Calculated properties

Q: What does PBE+U give for orthorhombic VAlO3 (space group Pnma, orthorhombic) (remark: doubtful: it includes the strain energy of another functional's geometry)?
A: The energy relative to the R32 structure is -91.18 meV/atom.

Q: What does SevenNet-0 (machine-learned potential) give for rhombohedral KBe2BO3F2 (space group R-3c, rhombohedral)?
A: The energy relative to the R32 structure is 0.020 meV/atom.

Q: What does GGA-PBEsol give for hexagonal TiAlO3 (space group P63/mmc, hexagonal)?
A: The energy relative to the R32 structure is 160.5 meV/atom.